monoclinic hafnium dioxide [P2₁/c], nickel-on-hafnium substitution (Ni_{Hf}), charge -1, spin 1/2, about C1 symmetry, nucleus: O with 1 Ni at 2.02 Å and 3 Hf at 2.16 to 2.26 Å, 2.02 Å from the atom with the most spin by DFT-HSE06 (remark: the ground state is unsure) → ¹⁷O principal hyperfine coupling constant (smallest in magnitude) -7.09 MHz, intermediate-magnitude principal value of the ¹⁷O hyperfine tensor -8.54 MHz, ¹⁷O principal hyperfine coupling constant (largest in magnitude) 9.19 MHz, core contribution to the ¹⁷O Fermi contact term -5.50 MHz
α-quartz silicon dioxide [P3₂21], nitrogen–copper complex (N_{O}–Cuᵢ), charge -1, spin 1/2, about C1 symmetry, nucleus: O with 2 Si at 1.61 to 1.62 Å, 3.11 Å from the atom with the most spin by DFT-HSE06 (remark: this charge is never the stable one) → ¹⁷O principal hyperfine coupling constant (smallest in magnitude) -7.06 MHz, intermediate-magnitude principal value of the ¹⁷O hyperfine tensor -7.12 MHz, ¹⁷O principal hyperfine coupling constant (largest in magnitude) -10.0 MHz, core contribution to the ¹⁷O Fermi contact term 0.46 MHz
alpha-aluminium oxide, magnesium–hydrogen complex (Mg_{Al}–Hᵢ), charge -1, spin 1/2, about C3 symmetry, nucleus: O with 4 Al at 1.88 to 1.99 Å and 1 H at 2.03 Å, 2.03 Å from the atom with the most spin, mean of 3 alike by DFT-HSE06 (remark: this charge is never the stable one) → ¹⁷O principal hyperfine coupling constant (smallest in magnitude) -30.7 MHz, intermediate-magnitude principal value of the ¹⁷O hyperfine tensor -30.8 MHz, ¹⁷O principal hyperfine coupling constant (largest in magnitude) -60.6 MHz, core contribution to the ¹⁷O Fermi contact term 7.42 MHz